DFT results

Cu2GeSSeTe (space group P2_1, monoclinic), fixed Cu2SnSTeSe cell
functional: DFT (r2SCAN)
lowest zone-centre optic mode frequency (negative when imaginary): 51.56 1/cm

MgCu (space group P4/mmm), on the lattice of MgNi
functional: HSEsol
lowest zone-centre optic mode frequency (negative when imaginary): 286.6 1/cm